DFT results

Al₂In₅P₇ (space group P1), cadmium-for-indium substitution (site 3 of 5), substituted fraction x = 1/10 | HSE06 | substitution energy E_sub 1.45 eV
Ni₄Ti₃ (space group R3̄), tantalum-for-nickel substitution (14-fold site), substituted fraction x = 1/16 | MS-PBEl | substitution energy E_sub 1.43 eV
In6P2As3Sb (space group P1), Si substituting for P (site 1 of 2), 1 in 4 | MACE-MPA-0 (machine-learned potential) | substitution energy E_sub 1.00 eV
tetragonal SiS₂, bismuth-for-silicon substitution, substituted fraction x = 1/16 | MACE-MPA-0 (machine-learned potential) | substitution energy E_sub 2.29 eV
GaIn₂As₂Sb (space group P1), zinc-for-gallium substitution (next to 3 As and 1 Sb), substituted fraction x = 1/6 | r2SCAN | substitution energy E_sub 0.45 eV
SbAsTe₃ (space group Pnma), chlorine-for-tellurium substitution (next to 1 As and 2 Sb), substituted fraction x = 1/24 | r2SCAN+D4 (remark: doubtful: it includes the strain energy of another functional's geometry) | substitution energy E_sub -0.42 eV
Ti₃Zr₄N₇ (space group P1̄), molybdenum-for-titanium substitution (site 2 of 2), substituted fraction x = 1/6 | SevenNet-l3i5 (machine-learned potential) | substitution energy E_sub 3.23 eV
GaPd₂Y₃ (space group P4/mmm), lanthanum-for-yttrium substitution (8-fold site), substituted fraction x = 1/12 | r2SCAN+SOC (remark: doubtful: it includes the strain energy of another functional's geometry) | substitution energy E_sub 0.35 eV
AlCoMn₂ (space group P4mm), rhodium-for-cobalt substitution, substituted fraction x = 1/8 | PET-OMat-S (machine-learned potential) | substitution energy E_sub -0.43 eV
Pt₃RhSc₃ (space group R3̄), iron-for-rhodium substitution (14-fold site), substituted fraction x = 1/4 | HSE06 | substitution energy E_sub 0.95 eV
B2 AlIr (space group Pm3̄m), lithium-for-iridium substitution, substituted fraction x = 1/16 | BEEF-vdW | substitution energy E_sub 0.85 eV
ZrY₂CaAs₄ (space group P2/m), barium-for-calcium substitution, substituted fraction x = 1/4 | r2SCAN | substitution energy E_sub 1.34 eV